Simulation summary

Q: What does HSE06+D3 give for a two-dimensional crystal of ordered PtS1.5Se0.5 in P2/m, #10 (2 layers)?
A: The electron affinity is 4.54 eV.

Task: estimate the r²SCAN result for Pt7Co2 in Fmmm, #69.
Answer: net magnetization 0.70 μ_B/atom

Task: estimate the HISS result for a (110)-oriented surface of ordered LaGa0.8Al0.2 in P4/mmm, #123 (10.5 Å film).
Answer: work function φ 2.78 eV

Q: What does optB86b-vdW give for a neutral vacancy on the Ge sublattice in GeSi2 in P6_3/mmc, #194 (36-atom cell, Si-rich) (remark: doubtful: it includes the strain energy of another functional's geometry)?
A: The formation energy is 1.93 eV.

Task: estimate the LAK result for a Sn substitutional on Al in AlCuBr4 in P-42c, #112 (1 in 4).
Answer: highest spin moment of any atom 0.177 μ_B

Q: What does r²SCAN give for a (10-10)-oriented surface of CuBaO2 in P3_121, #152 (6.5 Å film)?
A: The average nearest-neighbour interatomic distance is 1.983 Å, the distance between the top and bottom atomic planes of the slab is 6.291 Å and the minimum interatomic distance is 1.777 Å.

Q: What does SCAN+rVV10 give for a neutral vacancy on the Zn sublattice in Zn2Mg5Sr in Immm, #71 (24-atom cell, from the pure elements) (remark: doubtful: it includes the strain energy of another functional's geometry)?
A: The formation energy is 1.04 eV.

Task: estimate the HISS result for the (100) surface of TaRhNiZn in I-4m2 (3.9 Å film).
Answer: work function φ 4.66 eV

Task: estimate the rev-vdW-DF2 result for a (110) thin film of Al3Zn (about 8 Å thick ({100} on the underlying cubic axes), with In for the outermost Al) (remark: doubtful).
Answer: DOS near EF (about ±0.2 eV) 0.467 states/eV per atom

Task: estimate the HSE06 result for a neutral Al vacancy (site 2 of 2) in ScAl5N6 in P31m (36-atom cell).
Answer: calculated widest DOS gap near the Fermi level EF 2.763 eV, calculated highest occupied to lowest unoccupied eigenvalue gap 1.395 eV, cell spin magnetic moment 3 μ_B and highest spin moment of any atom 0.594 μ_B

Q: What does r²SCAN give for a neutral P interstitial in GaRbP in C2/m, #12 (36-atom cell)?
A: The largest atomic shift in the host crystal is 0.785 Å.

Task: estimate the PBEsol result for In3MgBa in I4mm, #107.
Answer: DOS near EF (about ±0.4 eV) 0.355 states/eV per atom

Task: estimate the r2SCAN+D3(BJ)-ATM result for a neutral vacancy on the Mg sublattice (site 1 of 2) in In5AgMg4 in P4/mmm, #123 (40-atom cell, from the pure elements) (remark: doubtful: it includes the strain energy of another functional's geometry).
Answer: formation energy 0.63 eV

Q: What does HSEsol give for neutral antisite Pb on the Hg sublattice in HgPb2S2I2 in C2/m, #12 (35-atom cell)?
A: The calculated widest DOS gap near the Fermi level EF is 2.470 eV and the calculated highest occupied to lowest unoccupied eigenvalue gap is 2.470 eV.

Task: estimate the PBEsol+SOC result for Pt6CoFe in Fm-3m, #225.
Answer: net magnetization 0.87 μ_B/atom

Task: estimate the r²SCAN result for a vanadium substitutional on Hg in stannite-type HgCu2GeS4 (1 in 5) (remark: doubtful: the run may have ended in a false, metastable or unconverged electronic or spin state).
Answer: cell spin magnetic moment 2.926 μ_B and highest spin moment of any atom 2.336 μ_B

Q: What does PBEsol give for a Ge substitutional on B in ScBaB2O6 in R-3, #148 (1 in 8)?
A: The DOS near EF (about ±0.4 eV) is 0.426 states/eV per atom.

Q: What does PBEsol+DMFT give for a Ta substitutional on Zr (13-fold site) in In3MoZr4 in P4/mmm, #123 (1 in 16)?
A: The largest local d moment surviving at long times in the paramagnet is 0.063 μ_B and the instantaneous d-shell moment (maximum over sites) is 1.687 μ_B.

Task: estimate the HSE06 result for a (001)-oriented surface of AuZr2C in Cmcm, #63 (4.7 Å film).
Answer: work function φ 3.51 eV

Q: What does PBEsol give for a P substitutional on Se (site 1 of 2) in ordered HgS0.25Se0.75 in Pmm2, #25 (1 in 12)?
A: The substitutional energy is 1.05 eV.

Q: What does r2SCAN+D3(BJ) give for a neutral F interstitial in Ba4P2S in I41/amd (28-atom cell)?
A: The cell spin magnetic moment is 1 μ_B.

Task: estimate the r²SCAN result for As substituting for N in Sc4N2Se3 in C2/m (1 in 6).
Answer: substitutional energy 2.42 eV

Task: estimate the PBEsol result for a Re substitutional on Ta in θ-TaN (1 in 18).
Answer: substitutional energy 3.50 eV

Task: estimate the PBEsol result for Au substituting for Ni in NiCo2Ge2 in P-6m2 (1 in 6) (remark: not the ground state).
Answer: substitutional energy 2.27 eV

Q: What does r²SCAN give for Ni substituting for Si (site 2 of 2) in YSi3 in I4/mmm (1 in 24)?
A: The DOS near EF (about ±0.4 eV) is 0.335 states/eV per atom.

Q: What does PBEsol give for SiC3N4 in Pm, #6?
A: The V/N is 7.4 A^3/atom.

Q: What does rVV10 give for a sheet of HfZrS2Se2 in Cm (1 layer)?
A: The electron affinity is 5.18 eV.

Task: estimate the r²SCAN result for a neutral Pd vacancy (site 4 of 4) in Pd9AuSn2 in P4/mmm (24-atom cell).
Answer: average outward relaxation of the first-neighbor shell around the defect -0.040 Å and largest atomic shift in the host crystal 0.142 Å

Q: What does r²SCAN give for the (001) surface of Ca6Mg5Al in Immm (8.2 Å film)?
A: The DOS near EF (about ±0.2 eV) is 0.812 states/eV per atom.

Q: What does r²SCAN give for RuTi3 in Cmcm, #63?
A: The V/N is 15.6 A^3/atom.

Q: What does PET-OMAD-S (machine-learned potential) give for BaSrCu2Si2 in P-3m1?
A: The lowest zone-centre optic mode frequency (negative when imaginary) is 64.38 cm⁻¹.

Q: What does r²SCAN give for Au4Sc in I4/m, #87?
A: The V/N is 17.7 A^3/atom.